First-principles data

1. ZnC₂N₃ (P1̄): r2SCAN, of the electrons alone Δn 0.554, index of refraction 1.915